| crystal | space group | system | method | remark | result |
|---|---|---|---|---|---|
| initially bare MgO(100), after replacing 2.8 O per nm² by 2 Cl each | - | 1.41 nm² cell | r²SCAN+rVV10 | a rebuilt layer, which a real surface needn't reach | initial mean Bader charge on lifted surface Mg with 3 bonds to added Cl 1.74 e; Bader charge after modification (mean), lifted surface Mg bonded to 3 added Cl 1.72 e |
| bare Ge(100), with buckled dimers (p(2×2)) | - | Xe atom (no bond to the surface) of reacted XeF2 (split into Xe (with no bond to the surface) and 2 × F (on Ge)), coverage 0.78 per nm² | PBEsol ΔSCF on r²SCAN+rVV10 geometries | its lab check passed, but had no case like this; other products may be lower | Xe 3d5/2 core ionization energy (relative to the vacuum level of the surface with no adsorbate, calibrated using one experimental peak) 675.07 eV |
| Ta(NH)Br4* → Ta(NH)Br3* + Br* on the N-terminated ε-TaN(10-11) surface | - | - | harmonic transition-state theory on RPBE//rev-vdW-DF2 | - | log10 of the rate constant of the forward reaction in s⁻¹ at 200 °C 12.1; log10 of the rate constant of the forward reaction in s⁻¹ at 300 °C 12.2; log10 of the rate constant of the forward reaction in s⁻¹ at 400 °C 12.2; log10 of the site-normalized backward rate constant in s⁻¹ at unit coverages, 300 °C 3.2 |
| TiAl3 | I4/mmm | Co on Ti's site | optB86b-vdW on r²SCAN geometries | not checked against measurements | heat of solution of cobalt (references: bulk Co and bulk Ti) 1.32 eV |
| α-cristobalite SiO2(101) surface with 4.9 single silanols/nm² | - | etch step (*O)2(*S)SiF + HCl(g) → (*O)2SiClF + *SH (HCl breaking the Si-S back bond; S in place of one of the site's O neighbours), 1.63 nm² cell | r²SCAN+rVV10 | so low a frequency is only rough | TS imag. freq. (lower limit) 189 1/cm |
| reaction IrO(EtCp)* → Ir(EtCp)* + O* on Ir(211) | - | - | rev-vdW-DF2 | this method puts whole depositions too far uphill | ΔE of reaction with adsorbates at infinite separation -0.93 eV |
| amorphous InGaZnO4 with a low mass density of 4.75 g cm⁻³ | - | O atom (bonded to 1 Ga and 2 Zn at 1.84 to 1.94 Å), defect-free, quenched sample 1 | r²SCAN with semicore states | such values missed their lab check; a learned potential made the glass | ¹⁷O QCC (C_Q) 5.15 MHz |
| a Si dangling bond (backed by two O and one Si) near the interface of SiO2 on Si(111) | - | 1.4 Å into the amorphous SiO2 from interface 1, total charge 0, reaction: Si• + NH3 → Si-NH2 + H | LC-ωPBE | one path at one site in one model; the released atom ends up bonded, not free; an end point may not be fully relaxed; more than one step, with one saddle converged; not checked against measurements | TS energy referenced to the separated reactants, neutral dangling bond and gas-phase NH3 0.46 eV |
| removal of a neutral SiH3 fragment from Si(SiH3)Cl⁺ in vacuum to leave SiCl⁺ | - | - | ωB97M-V//ωB97X-D3(BJ) | not checked against measurements | reaction energy for dissociation at 0 K 1.46 eV |
| OH adsorbed on hydroxylated wurtzite ZnO(10-10), with 3.0 terminal OH, 3.0 bridging OH and 3.0 H2O per nm² | - | coverage 0.75 per nm², intact | r²SCAN+rVV10 | the gap nearly closes, so it's sensitive to the cell and method; at best metastable, as a reacted form is lower in r2SCAN+rVV10 | energy cost of deforming the surface to its adsorbed geometry 0.74 eV; E(adsorbate in adsorbed geometry) − E(relaxed free adsorbate) 0.01 eV; interaction energy between the deformed adsorbate and the deformed surface -1.64 eV; adsorption energy contribution from nonlocal vdW correlation -0.13 eV; ΔZPE_ads 0.13 eV; highest-frequency harmonic mode of the adsorbate 3782 1/cm |
| TiSi2 | Fddd | randomly placed C atoms on Si sites, 11.9 per 100 lattice sites, or 18% of the Si sites | DFT-PBEsol | the lattice partly rebuilt itself on relaxing | root mean square deviation (RMSD) of atomic positions from the lattice sites 0.49 Å; largest principal strain against the perfect crystal at equal volume (in any cell, uncertain by up to 2 points) 1.5 % |
| isolated neutral H–Ag atom pair | - | lowest electronic state found, spin-unrestricted | scalar-relativistic r²SCAN | - | mean-square total spin ⟨S²⟩ at a distance of 0.25 Å 0.00; mean-square total spin ⟨S²⟩ at a distance of 0.3 Å 0.00; mean-square total spin ⟨S²⟩ at a distance of 0.35 Å 0.00; mean-square total spin ⟨S²⟩ at a distance of 0.4 Å 0.00; mean-square total spin ⟨S²⟩ at a distance of 0.45 Å 0.00; mean-square total spin ⟨S²⟩ at a distance of 0.5 Å 0.00 |
| aqueous-phase Si–H scission by HF2⁻ in the Si(SiH3)3-H cluster model of Si | - | 3 further explicit waters, etchant at 1 mol/L, associative path | DLPNO-CCSD(T)/CBS//B3LYP-D4 plus ωB97M-V/SMD solvation | this method missed its lab check; the change with temperature is unreliable | base-10 logarithm of the per-bond Eyring rate in s⁻¹ at 80 °C and an etchant concentration of 1 mol L⁻¹ -2.4 |
| aqueous [Al(C6H5O7)(OH)(H2O)2]⁻ | - | octahedral, singlet, ligand bound by 1 alcohol OH and 2 carboxyl O, protonated at coordinated alcohol O; ligand, in any protonation state: citrate | B3LYP-D4/C-PCM with 12 explicit outer waters | - | average Al–O(carboxyl) bond length 1.923 Å; mean bond length from Al to the ligand's alcohol OH 2.000 Å; d_avg(Al–OH) 1.802 Å; ⟨r(Al–OH2)⟩ 1.910 Å; number of solute–outer water hydrogen bonds with the solute as donor 4; number of H-bonds accepted by the solute from the outer waters 8 |
| reaction (Cp)* → CHCHCHCHCH* on Co/Si-terminated CoSi(100) | - | - | r²SCAN+rVV10//rev-vdW-DF2 | not checked against measurements; the slab's lower magnetic state isn't used | ΔE of reaction with adsorbates at infinite separation 0.14 eV |
| tetragonal (P42/nmc) ZrO2 with La on 12.5% of the cation sites and compensating vacancies on 3.12% of the O sites, with the dopants filling adjacent cation planes in turn, normal to the polar phase's a axis | - | stress-free, Zr28La4O62 cell | DFT-r2SCAN | not checked against measurements; the tetragonal cell is distorted, and is tetragonal only on average | calculated E_gap (counting any defect levels) 4.4 eV |
| short-circuited metal-insulator-metal stack (metal: Al(111), insulator: wurtzite Al0.67Sc0.33N(0001)) | - | 8 cation planes thick, ordered alloy with zigzag chains of the rarer cation, fcc Al strained to fit the film, abrupt single-domain model, with 1 N removed and 1 O added for each outermost cation at its top interface, at the bottom electrode | RPBE on r²SCAN+rVV10 geometries | the same calculation in r2SCAN+rVV10 missed its lab check; an electrode reconstructed; carriers spilled into the film in r2SCAN+rVV10, so barriers and fields reflect a pinned band edge, not the interface; includes any change in the interface's bonding | ΔΦB for electrons (P away from electrode − P toward electrode) -0.39 eV |
| cubic indium sesquioxide | - | defect pair of a Ti-for-In substitution and a vacant In site (TiIn–VIn), charge -1, spin 1/2, on the In site with 6 O at a mean 2.18 Å and the In site with 6 O at a mean 2.19 Å, about C1 symmetry, nucleus: In with 6 O at 2.13 to 2.23 Å, 4.7 Å from the atom with the most spin | r²SCAN on HSE06 geometries | this charge is never the stable one; the sign means little, as η is near 1 | CQ(¹¹⁵In) -106 MHz |
| CH3CCHC(C)O* → CH3CCHCC* + O* on Mo(321) | - | - | RPBE//rev-vdW-DF2 | not checked against measurements | ΔE of reaction with adsorbates at infinite separation -1.59 eV |
| one N2 molecule on free-standing monolayer h-BN with a six-atom hole (one ring) whose 6 rim atoms each carry one H | - | - | r²SCAN+rVV10 | r2SCAN+rVV10 missed its lab check on the few such cases measured | permeation transition-state energy relative to the gas phase 1.47 eV; energy of the physisorbed state relative to the separated adsorbate and surface -0.107 eV; permeation barrier from the physisorbed state 1.58 eV |
| SiO2/Si0.75Ge0.25(001) strained to Si | - | Si atom (bonded to 3 O at 1.64 to 1.66 Å and 1 Si at 2.51 Å; 1.3 Å from the defect's centre; 3.7 Å into the amorphous SiO2 from the interface) at an O vacancy (charge 0; 4.5 Å into the amorphous SiO2 from the interface) in a stack | HSE06 ΔSCF | atoms' shifts narrowly missed their lab check; one small model of the interface; the alloy is an ordered stand-in; the frozen core made Si's shifts 12% too large in test molecules; includes this model's interface dipole | Si 2p XPS chemical shift relative to the average binding energy inside defect-free Si0.75Ge0.25 3.92 eV |
| first transition state in the aqueous cleavage of the Si-Cl bond of Si(OSiH3)(OH)2-Cl (a cluster model of SiO2 with leftover Cl) by F⁻ | - | 3 further explicit waters, etchant at 1 mol/L, associative path; at this point: Si-F forms | ωB97M-V/SMD//B3LYP-D4 | - | Si-Cl WBO (bond to leaving group) 0.73; intrinsic atomic orbital (IAO) charge on the Si center 1.77 e; IAO atomic charge on the departing Cl atom -0.46 e; Wiberg index of the developing Si···F bond 0.16 |
| gas-phase dissociation SiH3(Me-amd)⁺ (rearranged) → SiH2(Me-amd)⁺ + H | - | Me-amd: N,N'-dimethylacetamidinato | ωB97M-V//ωB97X-D3(BJ) | not checked against measurements | reaction energy for dissociation at 0 K 0.92 eV |
| interstitial O at the Σ11 (113)[1-10] symmetric tilt grain boundary in L12 Al3Sc | - | one solute atom per 1.11 nm² | DFT-r2SCAN | not checked against measurements | segregation energy at the most stable site, relative to an interstitial site in bulk Al3Sc (negative = favourable) -1.13 eV |
| Si(100)-(2×1) with H-Si-Si-H surface dimers (one H per dimer atom) | - | MoCl5 adsorbed, 1.18 nm² cell | HSE06-D3(BJ)//r²SCAN+rVV10 | not checked against measurements | molecular ΔE_ads (negative for binding) -0.99 eV |
| surface reaction HCN_ads → CH_ads + N_ads on IrAl(110), Al/Ir termination | - | - | RPBE//rev-vdW-DF2 | - | activation energy (Ea) relative to the adsorbed reactant state 1.41 eV; apparent activation barrier, referenced to the gas-phase reactant 0.91 eV |
| Lu-doped layered hexagonal AlN (41.7% of cation sites, layers held flat) | - | stress-free, one quasi-random Al28Lu20N48 cell | DFT-PBEsol | not checked against measurements | lattice constant a 3.551 Å; cell parameter c 4.465 Å |
| the third intermediate in the aqueous cleavage of the Ge-O bond of GeF3-OSiH3 (a cluster model of SiGe's oxide) by water | - | 3 further explicit waters, in pure water, associative path; at this point: adduct | ωB97M-V/SMD//B3LYP-D4 | - | Ge-O WBO (bond to leaving group) 0.36; intrinsic atomic orbital (IAO) charge on the Ge center 1.82 e; IAO atomic charge on the departing O atom -0.82 e |
| zinc blende Si0.5Ge0.5 | - | vacant Si site (VSi), an ordered alloy, in its lowest form at each charge | DFT-HSE06 | the spin is unsure; not checked against measurements | lowest eigenvalue of the elastic dipole tensor in charge state -1, with the Fermi level at the VBM (positive for lattice expansion) -7.1 eV; P2 (principal elastic dipole components ordered P1 ≤ P2 ≤ P3, positive = expansive), q = -1, EF = E_VBM -7.1 eV; P_max(q = -1, EF = E_VBM), largest eigenvalue of the elastic dipole tensor (positive = expansion) -5.0 eV |
| aqueous-phase Si–N bond rupture by HF at a corner SiH-NH linkage (silicon nitride modelled as a Si4(NH)6 cage with H on its other corners) | - | 3 further explicit waters, etchant at 1 mol/L, associative path | LC-ωPBE-D3(BJ)/SMD//B3LYP-D4 | this method missed its lab check; in ωB97M-V/SMD it lies below a neighboring minimum, so is no barrier from that side | G_rel(TS2) at 25 °C (Si–N bond rupture, isolated reactants = 0) -54.3 kJ/mol |
| gaseous Ir(Me-amd)(CO)2 | - | Me-amd: N,N'-dimethylacetamidinate | PBE0-D3(BJ) | - | molecular dipole moment 5.13 D; energy of the highest occupied molecular orbital (HOMO) -5.95 eV; calculated ΔE_HOMO-LUMO 4.58 eV; zero-point energy 392.1 kJ/mol; S⦵ at 298 K 498 J/(mol K) |
| alpha-aluminium oxide | - | Cr-for-Al substitution (CrAl) | DFT-HSE06 | less sure for a partly filled d or f shell; a charge may not be stable; the carriers may be the host's own; the host's gap may be too narrow; this method missed its lab check | ε(2+/+) − Ev 0.20 eV; Ec − ε(2+/+) 7.91 eV |